formula & space group & theory & calculated band-gap energy [eV] \\
\hline
Al4 Ca2 O9 Sr1 & No. 155 & GW (G0W0 from PBE) & 4.99 \\